Calculated properties

* Ti2NiZn5 (100) [I4/mmm], slab thickness = 5.7 Å: GGA-PBEsol surface energy γ 1.70 J/m^2
* CaAlSi (100) [I4_1md], slab thickness = 8.4 Å: GGA-PBEsol density of states within about 0.2 eV of the Fermi energy 0.512 states/eV per atom
* HfNi2Si2 [I4/mmm], Fe_Si defect, 1 of 10 replaced: PET-OMat-S (machine-learned potential) substitutional energy 2.24 eV
* PdAl2 [Fm-3m], Ru_Pd defect, 1 of 16 replaced: r2SCAN+SOC (remark: doubtful) substitutional energy 1.03 eV
* CoPt5 [P-62m]: PET-OMat-S (machine-learned potential) shear modulus (VRH average) 53.66 GPa, isotropic Young's modulus in the Voigt–Reuss–Hill (VRH) scheme 149.3 GPa, C11 322.1 GPa, C12 190.5 GPa, C13 173.7 GPa, C33 330.9 GPa
* Tl4InI5, (010) film, about 10 Å thick: N12 ionization energy 4.67 eV
* TaNbWSi6 [Fmm2]: rev-vdW-DF2 density of states within about 0.4 eV of the Fermi energy 0.256 states/eV per atom
* Ca4MgS5 [Immm], neutral Ca vacancy (site 2 of 2), 30-atom cell: r2SCAN+D3(BJ) (remark: doubtful: the moment doesn't fit the electron count, so bands are partly filled on this k-mesh) net spin magnetization integrated over the cell 1.215 μB, maximum local spin moment 0.160 μB
* Ir4RhAl5 (110) [P4/mmm], slab thickness = 4.2 Å: HSE (remark: doubtful) workfunction 4.97 eV
* Nb5WCN5 [Cm], neutral V_N defect (site 4 of 5), 36-atom supercell: GGA-PBEsol density of states within about 0.4 eV of the Fermi energy 0.306 states/eV per atom
* Zr4Ru5Ga [P4/mmm]: r2SCAN+SOC density of states within about 0.4 eV of the Fermi energy 0.271 states/eV per atom
* Ag2HgSnS2Se2 [C2]: vdW-DF3-opt2 (remark: doubtful: it includes the strain energy of another functional's geometry) E_f -0.23 eV atom⁻¹
* InAl3As2Sb2 (11-20) [R3m], slab thickness = 4.3 Å: MACE-MPA-0+D3(BJ) (machine-learned potential) surface energy γ 0.64 J/m^2
* MgLa2Y [C2/m], Cd_Mg defect, 1 of 8 replaced: HISS density of states within about 0.4 eV of the Fermi energy 1.020 states/eV per atom
* Sc4HfN4 [R-3m], neutral V_Hf defect, 36-atom simulation cell, with respect to the elemental phases: GGA-PBEsol defect formation energy 4.71 eV
* NbW3S3Se5 [Pm]: r2SCAN+rVV10 cell parameter a 5.703 angstrom, b 3.293 angstrom, c 12.81 angstrom